half-Heusler YPdBi (space group F-43m)
functional: r2SCAN+rVV10
mass per unit volume: 9.11 g/cm^3
energy relative to competing phases: -137 meV/atom
energy of cohesion: 4.83 eV/atom

orthorhombic lithium indium sulfide
functional: DFT-r2SCAN
mass per unit volume: 3.37 g/cm^3
energy relative to competing phases: -63 meV/atom
energy of cohesion: 3.61 eV/atom
experiment: density 3.54 g/cm³ (orthorhombic)

PbNiMg (space group Pnma)
functional: DFT-r2SCAN
mass per unit volume: 8.21 g/cm^3
energy relative to competing phases: 36 meV/atom
energy of cohesion: 3.15 eV/atom
electronic density of states at the Fermi level N(EF): 0.47 per eV per atom

BiAgCa (space group Pnnm)
functional: DFT-r2SCAN
theoretical energy gap: 0.00 eV